Calculated properties

formula; symmetry; method; highest phonon frequency [cm-1]; mean phonon frequency [cm-1]; Debye temperature of the mean phonon frequency [K]; widest phonon gap [cm-1]; zero point energy [meV/atom]; isochoric specific heat at 298 K [J/(g K)]
VMn; Pm-3m; DFT (r2SCAN); 306; 221; 423; 0; 41.0; 0.427